{"compound": "BeCdSi2P4", "space_group": "I-4", "system": "(110) surface, terminated by CdSiP2 over P, from the bulk band edges", "method": "r2SCAN", "CBM depth below vacuum [eV]": 3.85}
{"compound": "MgGa2SnAs4", "space_group": "I-42m", "system": "(101) surface, terminated by As over Ga, As and Mg, from the bulk band edges", "method": "HSE06", "CBM depth below vacuum [eV]": 4.36}
{"compound": "AgAlSeS", "space_group": "Cc", "system": "(11-1) surface, terminated by Ag over S, from the bulk band edges", "method": "r2SCAN", "CBM depth below vacuum [eV]": 3.77}
{"compound": "CsCl-type SrS", "system": "(211) surface, terminated by SrS over SrS, from the bulk band edges", "method": "r2SCAN", "CBM depth below vacuum [eV]": 1.95}
{"compound": "α-BaAlF5", "system": "(100) surface, terminated by F over F, F and F, from the bulk band edges", "method": "HSE06", "CBM depth below vacuum [eV]": 0.54}
{"compound": "SrCoRuO6", "space_group": "P312", "system": "(11-22) surface, ending in O over 2 O, from the bulk band edges", "method": "r²SCAN+U", "CBM depth below vacuum [eV]": 5.98}
{"compound": "PdSi3P4", "space_group": "I-42m", "system": "(110) surface, terminated by Si2P2 over PdSiP2, from the bulk band edges", "method": "r2SCAN", "CBM depth below vacuum [eV]": 4.60}
{"compound": "AgTa2F12", "space_group": "P-1", "system": "(100) surface, terminated by F over 2 F, from the bulk band edges", "method": "r²SCAN+rVV10", "CBM depth below vacuum [eV]": 8.32}
{"compound": "Sr3Al3Ge2SbO14", "space_group": "P321", "system": "(10-10) surface, terminated by O over Sr, from the bulk band edges", "method": "r2SCAN", "CBM depth below vacuum [eV]": 3.11}
{"compound": "Al2TeSe4", "space_group": "I4/m", "system": "(101) surface, terminated by Se over Al, Se and Te, from the bulk band edges", "method": "HSE06", "CBM depth below vacuum [eV]": 4.01}
{"compound": "β-PtI2", "space_group": "P21/c", "system": "(100) surface, terminated by I over Pt, I and I, from the bulk band edges", "method": "r²SCAN+rVV10", "CBM depth below vacuum [eV]": 4.33}
{"compound": "CaMg2F6", "space_group": "C2/m", "system": "(010) surface, ending in CaMg2F6 over CaMg2F6, from the bulk band edges", "method": "HSE06", "CBM depth below vacuum [eV]": 0.43}
{"compound": "Tb3Cu3Sb4", "space_group": "I-43d", "system": "(211) surface, terminated by Sb over Tb, from the bulk band edges", "method": "r2SCAN", "remark": "4f levels left out", "CBM depth below vacuum [eV]": 3.79}
{"compound": "SrTa2O6", "space_group": "C2/m", "system": "(010) surface, terminated by SrTa2O6 over SrTa2O6, from the bulk band edges", "method": "r2SCAN", "CBM depth below vacuum [eV]": 2.27}
{"compound": "AgZrO(AsO4)", "space_group": "C2/c", "system": "(100) surface, terminated by O over O and AgZrOAs, from the bulk band edges", "method": "r2SCAN", "CBM depth below vacuum [eV]": 3.92}
{"compound": "ordered Ga0.25Al0.75P", "space_group": "P-43m", "system": "(100) surface, terminated by Al (out of GaAl) over 2 P, from the bulk band edges", "method": "r2SCAN", "CBM depth below vacuum [eV]": 3.64}
{"compound": "InS", "space_group": "Pnnm", "system": "(110) surface, terminated by S over S and In, from the bulk band edges", "method": "r2SCAN", "CBM depth below vacuum [eV]": 4.23}
{"compound": "LaY3S6", "space_group": "P21/m", "system": "(001) surface, terminated by S over YS, from the bulk band edges", "method": "r2SCAN", "CBM depth below vacuum [eV]": 3.79}
{"compound": "MnCrF4", "space_group": "P21/c", "system": "(010) surface, terminated by F over F and MnCr, from the bulk band edges", "method": "r²SCAN+U", "CBM depth below vacuum [eV]": 2.87}
{"compound": "BaAuScTe3", "space_group": "P21/m", "system": "(100) surface, terminated by Au over Te, from the bulk band edges", "method": "HSE06", "CBM depth below vacuum [eV]": 3.66}
{"compound": "hexagonal BaTiO3", "space_group": "P63/mmc", "system": "(10-12) surface, ending in 2 O over Ba3O3 (out of Ba4O4), Ti and O, from the bulk band edges", "lab value": "BaTiO3 (P4mm): electron affinity = 3.82 eV", "method": "r2SCAN", "CBM depth below vacuum [eV]": 2.75}
{"compound": "CaY2ZrO6", "space_group": "R3", "system": "(11-20) surface, terminated by O over 2 O, from the bulk band edges", "method": "HSE06", "CBM depth below vacuum [eV]": 0.96}
{"compound": "AgMg2AlTe4", "space_group": "I-42m", "system": "(001) surface, ending in half a plane of Mg over 2 Te, from the bulk band edges", "method": "r²SCAN+rVV10", "CBM depth below vacuum [eV]": 4.22}
{"compound": "ThRhSb", "space_group": "F-43m", "system": "(110) surface, terminated by ThRhSb over ThRhSb, from the bulk band edges", "method": "HSE06", "CBM depth below vacuum [eV]": 2.71}
{"compound": "TaWO4", "space_group": "Cmmm", "system": "(111) surface, terminated by 2 O over TaW, from the bulk band edges", "method": "r²SCAN+U", "CBM depth below vacuum [eV]": 3.95}
{"compound": "CuGaTeS", "space_group": "I212121", "system": "(101) surface, terminated by Cu over S, from the bulk band edges", "method": "HSE06", "CBM depth below vacuum [eV]": 4.06}
{"compound": "C11H11NO5Zn", "space_group": "P-1", "system": "(10-2) surface, ending in H (out of COH2) over CH2 (out of C5H3), half a plane of H, O (out of O2H), half a plane of H, OH (out of O2H), half a plane of H, N, C4H (out of C5H3), C, ZnCH, O, 3 C, COH (out of COH2) and H, from the bulk band edges", "method": "HSE06", "CBM depth below vacuum [eV]": 2.20}
{"compound": "MgZn2O3", "space_group": "Cc", "system": "(13-3) surface, terminated by MgZn2O3 over MgZn2O3, from the bulk band edges", "method": "HSE06", "CBM depth below vacuum [eV]": 3.54}
{"compound": "SrCrF6", "space_group": "C2/m", "system": "(100) surface, terminated by F over 2 F, from the bulk band edges", "method": "HSE06", "CBM depth below vacuum [eV]": 6.52}
{"compound": "CsCuUSe3", "space_group": "Cmcm", "system": "(010) surface, ending in Cs over 2 Se, from the bulk band edges", "method": "r²SCAN+rVV10", "CBM depth below vacuum [eV]": 1.97}
{"compound": "ordered Mg0.25Zn0.75O", "space_group": "Cm", "system": "(10-1) surface, terminated by MgZnO2 over Zn2O2, from the bulk band edges", "method": "r2SCAN", "CBM depth below vacuum [eV]": 3.88}
{"compound": "AlF3", "space_group": "Cmcm", "system": "(010) surface, ending in half a plane of Al over F, from the bulk band edges", "method": "HSE06", "CBM depth below vacuum [eV]": 2.60}